Computed values

compound	space group	theory	result
La2YSnC	P4/mmm	DFT-r2SCAN	electrons per atom (filled shells, La 5d) 2.1; electrons per atom (filled shells, La 4f) 0.2; band centre from the Fermi level (filled shells, La 4f) -1.65 eV; electrons per atom (filled shells, Y 4d) 1.8; electrons per atom (filled shells, Sn 5s) 1.4; band centre from the Fermi level (filled shells, Sn 5s) -7.24 eV
SnMg$_{3}$Br$_{8}$	R$\bar{3}$m	r2SCAN+rVV10	electrons per atom (filled shells, Sn 5s) 2.0; band centre from the valence band top (filled shells, Sn 5s) -5.01 eV; electrons per atom (filled shells, Sn 5p) 1.5; electrons per atom (filled shells, Br 4p) 5.6; band centre from the valence band top (filled shells, Br 4p) -2.95 eV
TaRbCl$_{6}$	C2/c	r2SCAN+rVV10	electrons per atom (filled shells, Rb 4p) 6.0; band centre from the valence band top (filled shells, Rb 4p) -8.53 eV; electrons per atom (filled shells, Ta 5d) 3.2; electrons per atom (filled shells, Cl 3p) 5.4; band centre from the valence band top (filled shells, Cl 3p) -1.53 eV
V$_{3}$PaO$_{6}$	R3	r2SCAN+U	electrons per atom (filled shells, Pa 6d) 1.6; band centre from the valence band top (filled shells, Pa 6d) -5.86 eV; electrons per atom (filled shells, Pa 5f) 1.6; band centre from the valence band top (filled shells, Pa 5f) -3.65 eV; electrons per atom (filled shells, V 3d) 3.3; band centre from the valence band top (filled shells, V 3d) -1.84 eV
ZnZrHf$_{2}$N	Cmcm	DFT-r2SCAN	electrons per atom (filled shells, N 2p) 4.1; band centre from the Fermi level (filled shells, N 2p) -5.20 eV
Np$_{3}$InRb$_{2}$O$_{12}$	C2/m	r2SCAN+U	electrons per atom (filled shells, Rb 4p) 6.0; band centre from the valence band top (filled shells, Rb 4p) -9.54 eV; electrons per atom (filled shells, In 5s) 0.5; band centre from the valence band top (filled shells, In 5s) -5.78 eV; electrons per atom (filled shells, In 5p) 0.6; band centre from the valence band top (filled shells, In 5p) -3.58 eV
AlV4S8	F-43m	DFT-r2SCAN	electrons per atom (filled shells, Al 3p) 1.6; electrons per atom (filled shells, V 3d) 3.7; band centre from the Fermi level (filled shells, V 3d) -2.79 eV; electrons per atom (filled shells, S 3p) 4.6; band centre from the Fermi level (filled shells, S 3p) -3.95 eV
Ce$_{2}$Tl$_{5}$Br$_{12}$	C2/m	r2SCAN+U	electrons per atom (filled shells, Br 4p) 5.3; band centre from the valence band top (filled shells, Br 4p) -2.27 eV